Computed values

* Sc2CrZr3N6 in P2/m: r2SCAN calculated band gap 0.00 eV
* GeSi7 in P-43m: HSE06 calculated band gap 0.96 eV
* Na2Ra3HgAs2S2 in P-3m1: r2SCAN calculated band gap 1.30 eV
* W2MoTe4 in P-1: HSE06 calculated band gap 0.00 eV
* IrPS in P213: HSE06 calculated band gap 2.68 eV
* Mg3Se2S in C2: DD-r2SCANH with spin-orbit coupling calculated band gap 4.75 eV
* C4HB3N3 in R-3m: HSE06 calculated band gap 2.89 eV
* Cd2RuCl6 in C2/m: G0W0 with spin-orbit coupling calculated band gap 3.23 eV